Crystal & Space group & Theory & Remark & Result \\
\hline
CaHfO6Pb2 & P4mm & PBEsol & doubtful & hole eff. mass (directional harmonic avg.) 1.884 m0 \\
Co4Fe4MnNi & P4mm & PBEsol & - & density of states within about 0.2 eV of the Fermi energy 1.339 states/eV per atom; spin polarization P close to the Fermi level 0.17 %; largest local spin magnetic moment μ_spin 2.296 μB \\
Ag2Cr2Se6Ti & P-31m & r2SCAN & - & largest local spin magnetic moment μ_spin 2.864 μB \\
NiPtSi4Zr2 & Pm & PBEsol & - & volume 15.5 A^3/atom \\